Calculated properties

Compound, Space group, System, Theory, Remark, Result
amorphous SiO2 surface model (OH coverage = 4.1 nm⁻²), -, "band of the Si-O stretch of OH bonded to Si (mixed with the motion of the slab's own bonds; bend of OH bonded to Si; one mode per cell) at the reacting site after the step O-H* + Si2Cl6 → O-Si(SiCl3)Cl2* + HCl (SiCl3 = trichlorosilyl), slab model with a cell area of 1.5 nm²", r2SCAN+rVV10, "such values missed their lab check in r2SCAN+rVV10; one small patch, and a learned potential made the glass; the product may have lower forms; less sure, as it couples to atoms that were held", harmonic wavenumber 949 cm-1; harmonic wavenumber with D in place of H 924 cm-1
HexSH adsorbed on bare Ru(0001), -, "molecular adsorption, coverage 0.99 nm⁻²", r2SCAN+rVV10, "at best metastable, as a reacted form is lower in r2SCAN+rVV10", net Bader charge on the adsorbate -0.05 e; work function change on adsorption -1.25 eV
gaseous MoBr2(CO)2, -, name: dibromodicarbonylmolybdenum, PBE0-D3(BJ)//ωB97X-D3(BJ), not checked against measurements, vertical ionization energy 8.55 eV; adiabatic ionization energy 8.35 eV; vertical electron affinity 2.50 eV; adiabatic electron affinity 2.91 eV; anion vertical detachment energy 3.23 eV
gas-phase reaction YCl3(SMe2) → YCl3 + Me2S, -, -, PBE0-D3(BJ), not checked against measurements, bond dissociation enthalpy at 298 K 124.3 kJ/mol; reaction entropy at 298 K and 1 bar 148 J/(mol K)
bare m-HfO2(-111) surface, -, "ligand transfer O* + NbF5 → O-NbF4* + F*, which hands F to a top Hf atom (originally bonded to 6 O), in-plane supercell area: 1.31 nm2", ωB97M-V//r2SCAN+rVV10, not checked against measurements, "adsorption energy before reaction (negative if bound) -3.58 eV; reaction energy (from the separated reactants to the product) -3.49 eV; reaction energy (from the separated reactants to the product, at the best site found) -3.95 eV"
H interstitial in low-density amorphous InGaZnO4 (4.75 g/cm³), -, -, HSE06 (relaxed in HSE06), "a learned potential made the glass; the activation energy is too high, to judge by measurements", standard deviation over samples of the long-range migration barrier from the deepest site (charge +1) 0.21 eV
BeO, P63mc, "slip by 1/3[2-1-10] on (0001), in the shuffle set", LDA on r2SCAN geometries, not checked against measurements, unstable stacking fault energy (relaxed only along the normal) 2868 mJ/m²
TiSi2, Fddd, "interstitial S, most stable site, S takes a site of Si and pushes that atom out, S next to 5 Ti and 4 Si, host Si displaced off the lattice sites, S taken from S2 gas", DFT (r2SCAN), not checked against measurements, solution energy (without zero-point energy) 1.63 eV; solution energy (with zero-point energy) 1.66 eV
"tetragonal P42/nmc phase of Hf0.5Zr0.5O2 with Y (3.12% of cation sites) and Gd (3.12% of cation sites), charge-balanced by vacancies on 1.56% of the O sublattice", -, "stress-free, Hf15Zr15YGdO63 SQS supercell, one configuration", r2SCAN+rVV10, not checked against measurements, Hill bulk modulus 199 GPa; Hill shear modulus 71 GPa
the aqueous half-reaction [MoF3(OH)(H2O)2] + H⁺ + e⁻ ⇌ [MoF3(H2O)3], -, -, r2SCAN-D4/SMD//B3LYP-D4 with 12 explicit outer waters, the method's mean absolute error on like measurements is 0.30 V, standard reduction potential vs SHE 0.03 V
β-Si3N4(0001) bearing 6.0 NH2 groups and 6.0 NH groups per nm², -, "reaction Hf-N-H* + WF6 → Hf-N-WF5* + HF (next cycle's ligand exchange; following N-H* + HfCl4 → N-HfCl3* + HCl and then N-HfCl3* + NH3 → N-HfCl2(NH2)* + HCl and then N-HfCl2(NH2)* + NH3 → N-HfCl(NH2)2* + HCl and then N-HfCl(NH2)2* + NH3 → N-Hf(NH2)3* + HCl; the grafted Hf is bonded to one N and two NH2 of the surface), 1.50 nm² simulation cell", r2SCAN+rVV10, this method missed its lab check on barriers; other bonds change too, activation barrier (from an intermediate) 0.98 eV; transition-state energy (relative to the separated reactants) -1.58 eV; reverse barrier (from an intermediate) 0.89 eV
NiCl2(10-14) surface, -, "reaction Ni* + Cl* + HI(g) → NiI* + HCl(g) at a top Ni atom (originally bonded to 5 Cl), in-plane supercell area: 1.44 nm2", RPBE//r2SCAN+rVV10, not checked against measurements, reaction energy of the ligand's uptake -0.11 eV
decomposition of Al(CH3)* to Al* + CH3* over Mo(321), -, -, harmonic transition-state theory on RPBE//rev-vdW-DF2, -, "log10 of the forward rate constant in s⁻¹ (200 °C) 10.7; log10 of the forward rate constant in s⁻¹ (300 °C) 11.0; log10 of the forward rate constant in s⁻¹ (400 °C) 11.2; log10 of the backward rate constant in s⁻¹ (300 °C, per site at unit coverages) 7.1"
TiN(001)/m-ZrO2(010)/TiN(001) stack with 5.5 extra O atoms per nm², -, O atom (bonded to 5 Ti at 2.08 to 2.33 Å; 0.1 Å from the defect's centre; in the electrode's outer plane) at an N vacancy (in the electrode's outer plane) in a stack, r2SCAN ΔSCF, atoms' shifts narrowly missed their lab check; one small model of the interface; includes a wider rearrangement of the stack; atoms move off their sites; the shift's zero is unsure by a few tenths of an eV, core-level O 1s binding-energy shift (relative to the mean line 3 to 5.5 Å from the metal in the monoclinic ZrO2(010) without the defect) -0.05 eV
gas-phase reaction Si(CH3)3(N(C(CH3)(NCH3))(CH3)) → HMe-amd + Si(CH2)(CH3)2, -, "HMe-amd: N,N'-dimethylacetamidine", CCSD(T)//PBE0-D3(BJ), the same calculation in ωB97M-V missed its lab check on main-group barriers, activation enthalpy at 298 K (one step) 267.4 kJ/mol
monoclinic ZrO2, P21/c, "Ge on Zr's site next to N on O's site, charge +3, at a 3-fold site of O, C1 symmetry", RPBE at r2SCAN's lattice, -, mean distance from N to 2 O neighbours (for the defect's N) 1.432 Å
diamond-cubic germanium, -, "O_i center, defect charge 0, lattice constants taken from experiment", DFT (r2SCAN), such values missed their lab check; one k-point can split like atoms by about 0.3 eV, initial-state Ge 2p binding-energy shift from the perfect crystal (mean over 2 atoms 1.8 Å from the defect's centre) -0.24 eV; initial-state Ge 2p binding-energy shift from the perfect crystal (mean over 2 atoms 2.9 Å from the defect's centre) -0.19 eV; initial-state Ge 2p binding-energy shift from the perfect crystal (mean over 2 atoms 3.3 Å from the defect's centre) -0.15 eV; initial-state Ge 2p binding-energy shift from the perfect crystal (mean over 2 atoms 3.5 Å from the defect's centre) 0.04 eV; initial-state Ge 2p binding-energy shift from the perfect crystal (mean over 2 atoms 3.6 Å from the defect's centre) -0.06 eV; initial-state Ge 2p binding-energy shift from the perfect crystal (mean over 4 atoms 3.9 Å from the defect's centre) 0.04 eV
dimer-reconstructed Si(100)-(2×1) surface with each dimer atom capped by one Cl, -, "etch step (*Si)SiCl3 + Cl(g) → *Si• + SiCl4(g) (Cl• breaking the last Si-Si back bond; once the site has reacted with 2 Cl2), in-plane supercell area: 1.18 nm2", RPBE//r2SCAN+rVV10, r2SCAN+rVV10 missed its lab check on barriers; includes the strain of a crowded layer; semilocal DFT tends to lower or remove radicals' barriers; without the halogen atom's spin-orbit coupling, transition-state energy (relative to the separated reactants) 0.33 eV
am-Al2O3 with a surface OH concentration of 7.2 per nm², -, "O atom (in C2F3O2; bonded to C, and to Al of the surface) of reacted CF3COOH (split into C2F3O2 (on Al) and H (on O)), surface coverage 0.90 nm⁻²", r2SCAN ΔSCF on r2SCAN+rVV10 geometries, "its lab check passed, but had no case like this; one small patch, and a learned potential made the glass; the surface is metastable, as it has a lower form; other products may be lower", "core-level O 1s binding energy (from the vacuum level of the adsorbate-free surface, calibrated to one measured line) 537.92 eV; core-level O 1s binding-energy shift (relative to the substrate's own line) 1.89 eV; initial-state part of the O 1s shift (relative to the substrate's own line) 1.25 eV; final-state (screening) part of the O 1s shift (relative to the substrate's own line) 0.64 eV"
a-Ga-Zn-O (cation ratio Ga:Zn = 1:1), -, "Ga atom (bonded to 4 O; 3.88 Å from the defect) at interstitial H (charge +1; as a hydroxyl; nearest metals Ga at 2.3 Å, Zn at 2.3 Å, Ga at 2.4 Å, Ga at 2.6 Å and Zn at 2.8 Å)", DFT (r2SCAN), "not checked against measurements; a learned potential made the glass; without the cell's charged background, about 0.2 eV higher per unit of positive charge; with the core hole its sign may differ", initial-state Ga 1s binding-energy shift (relative to its element's mean in the defect-free film) 0.16 eV; initial-state Ga 1s binding-energy shift (relative to the same atom without the defect) 0.09 eV
"antipolar orthorhombic (Pbca) ZrO2 with Si on 12.5% of the cation sites, with the dopants clustered on neighbouring sites", -, "σ = 0, Zr28Si4O64 supercell", DFT-LDA, not checked against measurements, shortest edge of the pseudocubic cell 4.957 Å; middle edge of the pseudocubic cell 4.994 Å; longest edge of the pseudocubic cell 5.161 Å
bare TiN(100), -, "N atom (in C9H24HfN3; bonded to 2 C and Hf) of the adsorbed product of the step Hf(NEtMe)4 → Hf(NEtMe)3* + NEtMe*, coverage 0.86 per nm²", r2SCAN ΔSCF on r2SCAN+rVV10 geometries, not checked against measurements; the product may have lower forms, "initial-state part of the N 1s shift (relative to N bonded to 2 C and Hf in gaseous Hf(NEtMe)4, after adding the adsorbate-free surface's work function) 0.80 eV"
the gas-phase oxidative addition Rh(Me-amd)(CO)2 + SiH4 → RhH(Me-amd)(SiH3)(CO)2, -, "Me-amd: N,N'-dimethylacetamidinate", PBE0-D3(BJ)//ωB97X-D3(BJ), the same calculation in ωB97M-V missed its lab check on activation energies, "activation enthalpy at 298 K (from separated reactants, singlet path) 38.5 kJ/mol"
gas-phase negative ion formation via e⁻ + GeH2(CO) → GeH(CO) + H⁻, -, -, B2GP-PLYP-D3(BJ)//ωB97X-D3(BJ), not checked against measurements, thermochemical threshold energy at 0 K 2.16 eV